## Li2CaSiO4 (I-42m)
r²SCAN results
net magnetic moment: 0.00 μB per atom

## hexagonal tantalum tungsten arsenide (TaWAs2) (#187)
r²SCAN results
net magnetic moment: 0.00 μB per atom

## ScAg2 (I4/mmm)
r²SCAN results
formation energy: -0.30 eV per atom

## schafarzikite-type MnSb2O4
r²SCAN results
holes' distance to the next band at their edge: 0.00 eV
electrons' least distance to the next band, among the states near their edge: 0.00 eV
holes' least distance to the next band, among the states near their edge: 0.00 eV
distance from the electrons' edge to the other spin's: 0.00 eV
distance from the holes' edge to the other spin's: 0.00 eV